Crystal	System	Functional	Remark	Result
(CH3)3CNH ligand loss from Ta((CH3)3CNH)(NH)* to give Ta(NH)* and (CH3)3CNH* on the N-terminated ε-TaN(10-11) surface	-	optB88-vdW//rev-vdW-DF2	the same calculation in rev-vdW-DF2 missed its lab check	E_a from the adsorbed reactant 0.75 eV
the reaction N2H4* → 2 NH2* on Hf/N-terminated HfN(100)	-	r²SCAN+rVV10//rev-vdW-DF2	the same calculation in rev-vdW-DF2 missed its lab check; the program warned about an electronic state	E_a from the adsorbed reactant 0.28 eV; transition-state energy referenced to the vapour-phase reactant -1.32 eV
the reaction C2H6* → 2 CH3* on Si-terminated CoSi2(111)	-	optB88-vdW//rev-vdW-DF2	the same calculation in rev-vdW-DF2 missed its lab check; only an estimate, as no saddle converged	E_a from the adsorbed reactant 2.35 eV; transition-state energy referenced to the vapour-phase reactant 2.10 eV
Si2Cl6* dissociation to 2 SiCl3* on the Si termination of NiSi2(111)	-	optB88-vdW//rev-vdW-DF2	the same calculation in rev-vdW-DF2 missed its lab check; a lower path, on which other bonds change too, may exist; only an estimate, as no saddle converged	E_a from the adsorbed reactant 1.04 eV; transition-state energy referenced to the vapour-phase reactant 0.39 eV
the reaction Ti(C2H5)Br3* → Ti(C2H4)Br3* + H* on Al-terminated Al3Ti(110)	-	rev-vdW-DF2	this method missed its lab check	E_a from the adsorbed reactant 1.47 eV
dissociation of adsorbed CH3CH(CH2)OH into adsorbed CH3C(CH2)OH and H on Cu(111)	-	rev-vdW-DF2	this method missed its lab check	E_a from the adsorbed reactant 0.79 eV
the reaction NH* → H* + N* on Rh(111) precovered with 6.0 NH per nm²	1.01 nm² cell	rev-vdW-DF2	this method missed its lab check on clean surfaces' barriers; the layer rearranges into a higher form than its reference, and a lower one may exist	E_a from the adsorbed reactant 1.15 eV; activation energy of the reverse reaction from the separately adsorbed products 1.06 eV; change in transition-state energy from the clean surface, with both energies relative to the gas 0.66 eV
dissociation of adsorbed CH3CHO into adsorbed CH3CO and H on Mo(110)	-	RPBE//rev-vdW-DF2	-	E_a from the adsorbed reactant 0.31 eV; transition-state energy referenced to the vapour-phase reactant -0.82 eV
TiSi2(131) surface step SiBrI(ad) → SiI(ad) + Br(ad) (Strukturbericht C54, Si/Ti-terminated, cell edges a < b < c)	-	optB88-vdW//rev-vdW-DF2	the same calculation in rev-vdW-DF2 missed its lab check; a bond is so stretched that an adsorbate may be little more than its pieces; the barrier may be far too high, as the path may not begin at the reactant's lowest pose; the saddle is mainly another motion than the bond's breaking	E_a from the adsorbed reactant 0.80 eV
dissociation of adsorbed CH2CH into adsorbed C2H2 and H on Ru(10-11)	-	RPBE//rev-vdW-DF2	-	E_a from the adsorbed reactant 0.19 eV
the reaction CHCHCHCHCHC* → CHCHCCHCHC* + H* on Co(0001)	-	optB88-vdW//rev-vdW-DF2	the same calculation in rev-vdW-DF2 missed its lab check	E_a from the adsorbed reactant 0.76 eV
the reaction CH2C(CH2)N* → CH2CN* + CH2* on Ni/Si-terminated NiSi(111) precovered with 13.0 Si per nm²	1.16 nm² cell	r²SCAN+rVV10//rev-vdW-DF2	the same calculation in rev-vdW-DF2 missed its lab check on clean surfaces' barriers; the surface itself rearranges	E_a from the adsorbed reactant 2.71 eV; activation energy of the reverse reaction from the separately adsorbed products 2.63 eV; change in transition-state energy from the clean surface, with both energies relative to the gas 1.28 eV